[HISS] In4Sn3O12 (P1), Ga substituting for In (site 3 of 4), 1 in 8 (remark: doubtful: the cell isn't fully relaxed): computed largest eigenvalue gap in the neighborhood of the Fermi level = 4.169 eV, computed HOMO-LUMO gap = 4.169 eV; vs observed: In4Sn3O12 (phase not stated): optical gap 3.5 eV (film, 1e+21 carriers per cm³, 298 K, rough value, sputtered at room temperature, degenerate n-type, optical transmission)
[vdW-DF2] La₂Cr₂CSi₂ (I4/mmm), V_{La}× center, 35-atom cell, μ_i = μ_i(pure element) (remark: doubtful: it includes the strain energy of another functional's geometry): formation energy = 1.68 eV